K2MgGeS4 [C2], (100) surface, 3.5 Å film / HISS+SOC (remark: doubtful: it includes the strain energy of another functional's geometry) / surface energy: 0.4 J/m2
MgAu2Bi [P4/mmm], (110) surface, 12.1 Å film / PBEsol+D3 / WF: 4.3 eV
SrTiSi2O7 [Cmcm], Sb substituting for Si, 1 in 8 / r²SCAN+rVV10 / substitution energy E_sub: 6.6 eV
tetragonal Mn3Pd12Sb [P4/mmm], neutral antisite Mn on the Pd sublattice (MnPd) (site 5 of 5), supercell of 32 atoms / PBEsol / density of states N(E) averaged over approximately EF ± 0.4 eV: 0.773 states/eV per atom / degree of spin polarisation around EF: 10.81 % / net spin magnetic moment per cell: 31.07 Bohr magnetons / largest local spin magnetic moment μ_spin: 3.933 Bohr magnetons